Simulation summary

According to r2SCAN+rVV10, one HCl molecule in SiO2 in non-crystalline form (one amorphous cell, at its Si9O9 ring bottleneck, nearest atom 2.05 Å from the center in the gas-free matrix, minimum penetrant–matrix distance H–O 1.70 Å) (remark: not checked against measurements; a learned potential made the glass) has an ETS − E_gas for permeation (TS: highest point of the easiest path through the glass, gas: free-gas reference state) of 1.25 eV, an Ea for diffusion (highest transition state on the easiest route through the glass vs. the most stable site) of 1.71 eV and a ZPE correction to the activation energy of permeation of 0.07 eV. According to r2SCAN+rVV10, one CH4 molecule in Si27C18O45H54 supercell representing low-k OSG (SiCOH) with 2 terminal methyls per 3 Si (at one supercell's bottleneck, with a closest H–H contact of 2.02 Å and its centre 1.98 Å from the nearest atom of the empty host) (remark: not checked against measurements; the glass is a bond-switching model; one of the path's saddles is unconfirmed, so the barrier may be too low) has an ETS − E_gas for permeation (TS: highest point of the easiest path through the glass, gas: free-gas reference state) of 0.00 eV, an Ea for diffusion (highest transition state on the easiest route through the glass vs. the most stable site) of 0.24 eV and a ZPE correction to the activation energy of permeation of 0.06 eV.